| Crystal | System | Method | Remark | Shortest adsorbate-to-substrate O–Mo bond distance [Å] | Shortest adsorbate-to-substrate C–Mo bond distance [Å] | Longest O–C bond in the adsorbed species [Å] | d(C–H) in the adsorbate [Å] | d(O–H) in the adsorbate [Å] |
|---|---|---|---|---|---|---|---|---|
| HCOOH adsorbed on Mo(110) already carrying 1.8 CH2CHCHCH2 adsorbates per square nanometre | surface cell area 1.12 nm² | rev-vdW-DF2 | the layer has a lower arrangement that the search missed | 2.18 | 2.21 | 1.49 | 1.11 | 0.98 |